Calculated properties

DFT (PBEsol) run on trigonal Al6N5As in P31m finished: frequency of the lowest Γ-point optical mode (negative values denote imaginary frequencies) = 168.5 cm^-1, mean high-frequency relative permittivity = 5.879, orientationally averaged refractive index in the long-wavelength limit = 2.425, optical anisotropy Δn (ne − no) = 0.091